First-principles data

Crystal  Case  Theory  Remark  Log10 of the uptake rate on TiN(100) over that on SiO2 (150 °C)  Log10 of the uptake rate on TiN(100) over that on SiO2 (250 °C)
bare (100) face of TiN vs. amorphous SiO2 with 4.1 OH per nm²  initial uptake of dicarbonyl(methylcyclopentadienyl)(nitrosyl)molybdenum after the inhibitor butanethiol (100 Pa; a layer with a one-molecule gap in each cell wherever it stays), p_precursor = 10 Pa  transition-state theory on r2SCAN+rVV10 (no better than guessing on published processes)  this method missed its lab check on sticking probabilities; first steps on ideal surfaces, not a film's selectivity; one patch of a glass that a learned potential made; the slab has a lower form; this approach missed its lab check on selectivity; uptake on TiN(100) is rough  -9.6  -8.5